DFT results

According to ωB97M-V//ωB97X-D3(BJ), the gas-phase reaction WCl5 + Si(OCH3)(OSiH3)3 → W(CH3O)Cl4 + SiCl(OSiH3)3 (second reactant: a molecular model of a methoxy group; surface modeled: silica) has an Eckart tunneling correction factor for the highest transition state at 100 °C of 1, an Eckart tunneling correction factor for the highest transition state at 200 °C of 1, an Eckart tunneling correction factor for the highest transition state at 300 °C of 1 and an Eckart tunneling correction factor for the highest transition state at 400 °C of 1.

At the ωB97M-V//ωB97X-D3(BJ) level, the gas-phase protolysis Rh(cod)Cp + N2H4 → Rh(NH2NH)(cod) + CpH (cod: 1,5-cyclooctadiene) shows an Eckart tunneling correction factor for the highest transition state at 100 °C of 1.1, an Eckart tunneling correction factor for the highest transition state at 200 °C of 1.1, an Eckart tunneling correction factor for the highest transition state at 300 °C of 1 and an Eckart tunneling correction factor for the highest transition state at 400 °C of 1.

At the ωB97M-V//ωB97X-D3(BJ) level, the gas-phase abstraction Mo(N(CH3)2)4 + OH → Mo(CH3NCH2)(N(CH3)2)3 + H2O (remark: spin-contaminated) shows an Eckart tunneling correction factor for the highest transition state at 100 °C of 1, an Eckart tunneling correction factor for the highest transition state at 200 °C of 1, an Eckart tunneling correction factor for the highest transition state at 300 °C of 1 and an Eckart tunneling correction factor for the highest transition state at 400 °C of 1.

At the ωB97M-V//ωB97X-D3(BJ) level, the homogeneous gas reaction MoO2F2 + CH3 → MoO2F + CH3F (abstraction route) shows an Eckart tunneling correction factor for the highest transition state at 100 °C of 2, an Eckart tunneling correction factor for the highest transition state at 200 °C of 1.5, an Eckart tunneling correction factor for the highest transition state at 300 °C of 1.3 and an Eckart tunneling correction factor for the highest transition state at 400 °C of 1.2.

According to ωB97M-V//ωB97X-D3(BJ), the gas-phase reaction SiHCl3 + HCOOH → SiHCl2OCHO + HCl has an Eckart tunneling correction factor for the highest transition state at 100 °C of 1, an Eckart tunneling correction factor for the highest transition state at 200 °C of 1, an Eckart tunneling correction factor for the highest transition state at 300 °C of 1 and an Eckart tunneling correction factor for the highest transition state at 400 °C of 1.

According to ωB97M-V//ωB97X-D3(BJ), the gas-phase reaction TaBr5 + HCOOH → Ta(HCOO)Br4 + HBr has an Eckart tunneling correction factor for the highest transition state at 100 °C of 1, an Eckart tunneling correction factor for the highest transition state at 200 °C of 1, an Eckart tunneling correction factor for the highest transition state at 300 °C of 1 and an Eckart tunneling correction factor for the highest transition state at 400 °C of 1.

At the ωB97M-V//ωB97X-D3(BJ) level, the homogeneous gas reaction NbF5 + SiCl3 → NbF4 + SiCl3F (abstraction route) shows an Eckart tunneling correction factor for the highest transition state at 100 °C of 1, an Eckart tunneling correction factor for the highest transition state at 200 °C of 1, an Eckart tunneling correction factor for the highest transition state at 300 °C of 1 and an Eckart tunneling correction factor for the highest transition state at 400 °C of 1.

At the ωB97M-V//ωB97X-D3(BJ) level, the gas-phase reaction Mo(MeCp)(CO)(NO) + Si(OH)(NH2)3 → MoH(OSi(NH2)3)(MeCp)(CO)(NO) (second reactant: a molecular model of a silanol on nitride; surface modeled: silicon nitride) shows an Eckart tunneling correction factor for the highest transition state at 100 °C of 1, an Eckart tunneling correction factor for the highest transition state at 200 °C of 1, an Eckart tunneling correction factor for the highest transition state at 300 °C of 1 and an Eckart tunneling correction factor for the highest transition state at 400 °C of 1.

According to ωB97M-V//ωB97X-D3(BJ), the gas-phase reaction MoO2Br2 + Si(OSiH3)3 → MoO2Br + SiBr(OSiH3)3 (second reactant: a molecular model of an E′ centre, which is a threefold Si with an unpaired electron; surface modeled: silica) has an Eckart tunneling correction factor for the highest transition state at 100 °C of 1, an Eckart tunneling correction factor for the highest transition state at 200 °C of 1, an Eckart tunneling correction factor for the highest transition state at 300 °C of 1 and an Eckart tunneling correction factor for the highest transition state at 400 °C of 1.

At the ωB97M-V//ωB97X-D3(BJ) level, the gas-phase reaction BBr3 + HCl → BBr2Cl + HBr shows an Eckart tunneling correction factor for the highest transition state at 100 °C of 1.8, an Eckart tunneling correction factor for the highest transition state at 200 °C of 1.4, an Eckart tunneling correction factor for the highest transition state at 300 °C of 1.3 and an Eckart tunneling correction factor for the highest transition state at 400 °C of 1.2.

According to ωB97M-V//ωB97X-D3(BJ), the gas-phase reaction SiCl3(CH2CH2CH3) + cyclo[OSiH2OSiH2OSiH2OSiH2] → SiCl2(CH2CH2CH3)(OSiH2OSiH2OSiH2OSiH2Cl) (second reactant: a molecular model of a siloxane ring of four Si; surface modeled: silica) has an Eckart tunneling correction factor for the highest transition state at 100 °C of 1, an Eckart tunneling correction factor for the highest transition state at 200 °C of 1, an Eckart tunneling correction factor for the highest transition state at 300 °C of 1 and an Eckart tunneling correction factor for the highest transition state at 400 °C of 1.

According to ωB97M-V//ωB97X-D3(BJ), the gas-phase reaction SiCl(CH3)3 + Si(OH)(CH3)(OSiH3)2 → Si(CH3)(OSiH3)2(OSi(CH3)3) + HCl (second reactant: a molecular model of a silanol beside a methyl; surface modeled: a low-k organosilicate) has an Eckart tunneling correction factor for the highest transition state at 100 °C of 1, an Eckart tunneling correction factor for the highest transition state at 200 °C of 1, an Eckart tunneling correction factor for the highest transition state at 300 °C of 1 and an Eckart tunneling correction factor for the highest transition state at 400 °C of 1.

At the ωB97M-V//ωB97X-D3(BJ) level, the gas-phase protolysis SiH(CH3)3 + HCOOH → SiH(CH3)2(OCHO) + CH4 shows an Eckart tunneling correction factor for the highest transition state at 100 °C of 3, an Eckart tunneling correction factor for the highest transition state at 200 °C of 1.9, an Eckart tunneling correction factor for the highest transition state at 300 °C of 1.5 and an Eckart tunneling correction factor for the highest transition state at 400 °C of 1.3.

At the ωB97M-V//ωB97X-D3(BJ) level, the gas-phase protolysis Ir(acac)(cod) + N2H4 → Ir(NH2NH)(cod) + Hacac (Hacac: acetylacetone (enol), acac: acetylacetonate, cod: 1,5-cyclooctadiene) shows an Eckart tunneling correction factor for the highest transition state at 100 °C of 1, an Eckart tunneling correction factor for the highest transition state at 200 °C of 1, an Eckart tunneling correction factor for the highest transition state at 300 °C of 1 and an Eckart tunneling correction factor for the highest transition state at 400 °C of 1.

According to ωB97M-V//ωB97X-D3(BJ), the gas-phase protolysis Ru(EtCp)(dmpd) + HCOOH → Ru(EtCp)(HCOO) + Hdmpd (Hdmpd: 2,4-dimethyl-1,3-pentadiene, dmpd: 2,4-dimethylpentadienyl) has an Eckart tunneling correction factor for the highest transition state at 100 °C of 1, an Eckart tunneling correction factor for the highest transition state at 200 °C of 1, an Eckart tunneling correction factor for the highest transition state at 300 °C of 1 and an Eckart tunneling correction factor for the highest transition state at 400 °C of 1.

At the ωB97M-V//ωB97X-D3(BJ) level, the gas-phase protolysis AlH(CH3)2 + N2H4 → AlH(NH2NH)(CH3) + CH4 shows an Eckart tunneling correction factor for the highest transition state at 100 °C of 3.7, an Eckart tunneling correction factor for the highest transition state at 200 °C of 2.3, an Eckart tunneling correction factor for the highest transition state at 300 °C of 1.8 and an Eckart tunneling correction factor for the highest transition state at 400 °C of 1.5.

According to ωB97M-V//ωB97X-D3(BJ), the gas-phase reaction Si(CH3)3(N(CH3)2) + cyclo[CH2SiH2CH2SiH2] → Si(CH3)3(CH2SiH2CH2SiH2N(CH3)2) (second reactant: a molecular model of a carbosilane ring of two Si; surface modeled: a low-k organosilicate) has an Eckart tunneling correction factor for the highest transition state at 100 °C of 1, an Eckart tunneling correction factor for the highest transition state at 200 °C of 1, an Eckart tunneling correction factor for the highest transition state at 300 °C of 1 and an Eckart tunneling correction factor for the highest transition state at 400 °C of 1.

According to ωB97M-V//ωB97X-D3(BJ), the gas-phase reaction CH3CH2SH + cyclo[OSiH2OSiH2] → CH3CH2SSiH2OSiH2OH (second reactant: a molecular model of a siloxane ring of two Si; surface modeled: silica) has an Eckart tunneling correction factor for the highest transition state at 100 °C of 1.8, an Eckart tunneling correction factor for the highest transition state at 200 °C of 1.4, an Eckart tunneling correction factor for the highest transition state at 300 °C of 1.3 and an Eckart tunneling correction factor for the highest transition state at 400 °C of 1.2.

According to ωB97M-V//ωB97X-D3(BJ), the gas-phase abstraction Si(CH3)3(N(CH3)2) + CH3 → Si(CH3)3(N(CH2)(CH3)) + CH4 has an Eckart tunneling correction factor for the highest transition state at 100 °C of 4.5, an Eckart tunneling correction factor for the highest transition state at 200 °C of 2.5, an Eckart tunneling correction factor for the highest transition state at 300 °C of 1.8 and an Eckart tunneling correction factor for the highest transition state at 400 °C of 1.6.

At the ωB97M-V//ωB97X-D3(BJ) level, the gas-phase silylation reaction RhH(CO)4 + SiH4 → Rh(SiH3)(CO)4 + H2 shows an Eckart tunneling correction factor for the highest transition state at 100 °C of 3.6, an Eckart tunneling correction factor for the highest transition state at 200 °C of 2.1, an Eckart tunneling correction factor for the highest transition state at 300 °C of 1.6 and an Eckart tunneling correction factor for the highest transition state at 400 °C of 1.4.

At the ωB97M-V//ωB97X-D3(BJ) level, the gas-phase protolysis Pt(acac)2 + HCOOH → Pt(HCOO)(acac) + Hacac (Hacac: acetylacetone (enol), acac: acetylacetonate) shows an Eckart tunneling correction factor for the highest transition state at 100 °C of 1, an Eckart tunneling correction factor for the highest transition state at 200 °C of 1, an Eckart tunneling correction factor for the highest transition state at 300 °C of 1 and an Eckart tunneling correction factor for the highest transition state at 400 °C of 1.

According to ωB97M-V//ωB97X-D3(BJ), the gas-phase reaction Si(CH3)3(NHSi(CH3)3) + SiCl(OSiH3)3 → SiCl(CH3)3 + Si(CH3)3(NHSi(OSiH3)3) (second reactant: a molecular model of a chloride; surface modeled: silica) has an Eckart tunneling correction factor for the highest transition state at 100 °C of 1, an Eckart tunneling correction factor for the highest transition state at 200 °C of 1, an Eckart tunneling correction factor for the highest transition state at 300 °C of 1 and an Eckart tunneling correction factor for the highest transition state at 400 °C of 1.

According to ωB97M-V//ωB97X-D3(BJ), gas-phase ligand exchange between MoO2Cl2 and SiH2Cl2 to form MoH(O)2Cl and SiHCl3 has an Eckart tunneling correction factor for the highest transition state at 100 °C of 1, an Eckart tunneling correction factor for the highest transition state at 200 °C of 1, an Eckart tunneling correction factor for the highest transition state at 300 °C of 1 and an Eckart tunneling correction factor for the highest transition state at 400 °C of 1.

According to ωB97M-V//ωB97X-D3(BJ), the gas-phase reaction HF + cyclo[NHSiH2NHSiH2] → NH2SiH2NHSiH2F (second reactant: a molecular model of a silazane ring of two Si; surface modeled: silicon nitride) has an Eckart tunneling correction factor for the highest transition state at 100 °C of 1.5, an Eckart tunneling correction factor for the highest transition state at 200 °C of 1.3, an Eckart tunneling correction factor for the highest transition state at 300 °C of 1.2 and an Eckart tunneling correction factor for the highest transition state at 400 °C of 1.1.

At the ωB97M-V//ωB97X-D3(BJ) level, the gas-phase silylation TaI5 + SiH4 → Ta(SiH3)I4 + HI shows an Eckart tunneling correction factor for the highest transition state at 100 °C of 1, an Eckart tunneling correction factor for the highest transition state at 200 °C of 1, an Eckart tunneling correction factor for the highest transition state at 300 °C of 1 and an Eckart tunneling correction factor for the highest transition state at 400 °C of 1.

According to ωB97M-V//ωB97X-D3(BJ), the gas-phase addition of SiH4 to MoO2Br2 to form MoO(SiH3)(OH)Br2 has an Eckart tunneling correction factor for the highest transition state at 100 °C of 6.9, an Eckart tunneling correction factor for the highest transition state at 200 °C of 2.8, an Eckart tunneling correction factor for the highest transition state at 300 °C of 1.9 and an Eckart tunneling correction factor for the highest transition state at 400 °C of 1.6.

According to ωB97M-V//ωB97X-D3(BJ), the gas-phase protolysis Ga(CH3)3 + H2O2 → Ga(CH3)2(OOH) + CH4 has an Eckart tunneling correction factor for the highest transition state at 100 °C of 2.9, an Eckart tunneling correction factor for the highest transition state at 200 °C of 1.9, an Eckart tunneling correction factor for the highest transition state at 300 °C of 1.5 and an Eckart tunneling correction factor for the highest transition state at 400 °C of 1.4.

According to ωB97M-V//ωB97X-D3(BJ), gas-phase ligand exchange between AlF3 and SiH2Cl2 to form AlHF2 and SiHCl2F has an Eckart tunneling correction factor for the highest transition state at 100 °C of 1, an Eckart tunneling correction factor for the highest transition state at 200 °C of 1, an Eckart tunneling correction factor for the highest transition state at 300 °C of 1 and an Eckart tunneling correction factor for the highest transition state at 400 °C of 1.

According to ωB97M-V//ωB97X-D3(BJ), the gas-phase protolysis CoCp2 + N2H4 → Co(NH2NH)Cp + CpH has an Eckart tunneling correction factor for the highest transition state at 100 °C of 1.3, an Eckart tunneling correction factor for the highest transition state at 200 °C of 1.2, an Eckart tunneling correction factor for the highest transition state at 300 °C of 1.1 and an Eckart tunneling correction factor for the highest transition state at 400 °C of 1.1.

At the ωB97M-V//ωB97X-D3(BJ) level, the homogeneous gas reaction WOF4 + CH3 → WOF3 + CH3F (abstraction route) shows an Eckart tunneling correction factor for the highest transition state at 100 °C of 2.2, an Eckart tunneling correction factor for the highest transition state at 200 °C of 1.6, an Eckart tunneling correction factor for the highest transition state at 300 °C of 1.4 and an Eckart tunneling correction factor for the highest transition state at 400 °C of 1.3.

At the ωB97M-V//ωB97X-D3(BJ) level, the gas-phase ligand exchange Pt(CH3)3Cp + BH3 → PtH(CH3)2Cp + BH2CH3 shows an Eckart tunneling correction factor for the highest transition state at 100 °C of 1, an Eckart tunneling correction factor for the highest transition state at 200 °C of 1, an Eckart tunneling correction factor for the highest transition state at 300 °C of 1 and an Eckart tunneling correction factor for the highest transition state at 400 °C of 1.

According to ωB97M-V//ωB97X-D3(BJ), the gas-phase reaction Rh(CH2CHCH2)3 + CH3OH → Rh(CH2CHCH2)2(CH3O) + CH3CHCH2 has an Eckart tunneling correction factor for the highest transition state at 100 °C of 1, an Eckart tunneling correction factor for the highest transition state at 200 °C of 1, an Eckart tunneling correction factor for the highest transition state at 300 °C of 1 and an Eckart tunneling correction factor for the highest transition state at 400 °C of 1.